First-principles data

Within RPBE, grain boundary diffusion of C along the Σ5 (210)[001] symmetric tilt grain boundary in fcc Au (remark: the same calculation in r2SCAN missed its lab check) is found to have a migration barrier of the interstitial C (along [001]) of 0.39 eV and a migration barrier of the interstitial C (along [1-20]) of 0.46 eV.